Simulation summary

LDA against the same mixture relaxed again gives La5 Sb3 (P6₃/mcm, No. 193) (compare: mixture) an energy above the competing phase assemblage in the local-density approximation of 9 meV/atom.

LDA against the same mixture relaxed again gives C2 Hf1 Ti1 (R3̄m, No. 166) (compare: mixture) an energy above the competing phase assemblage in the local-density approximation of 47 meV/atom.

LDA against the same mixture relaxed again predicts that Heusler MgPd₂Sb (compare: mixture) has an energy above the competing phase assemblage in the local-density approximation of 13 meV/atom.

LDA against the same mixture relaxed again gives Ti5MoN6 (C2/m) (compare: mixture) an energy above the competing phase assemblage in the local-density approximation of 25 meV/atom.

LDA against the same mixture relaxed again gives Ge1 N1 Zr3 (Cmcm, No. 63) (compare: mixture) an energy above the competing phase assemblage in the local-density approximation of -47 meV/atom.

LDA against the same mixture relaxed again gives Ge3 Ni2 Y1 (I4/mmm, No. 139) (compare: mixture) an energy above the competing phase assemblage in the local-density approximation of -16 meV/atom.

LDA against the same mixture relaxed again gives Ni3Si4 (R-3m) (compare: mixture) an energy above the competing phase assemblage in the local-density approximation of 48 meV/atom.

LDA against the same mixture relaxed again gives N5 Ta4 (I4/m, No. 87) (compare: mixture) an energy above the competing phase assemblage in the local-density approximation of -18 meV/atom.

LDA against the same mixture relaxed again predicts that Si1 W1 (P4/nmm, No. 129) (compare: mixture) has an energy above the competing phase assemblage in the local-density approximation of -3 meV/atom.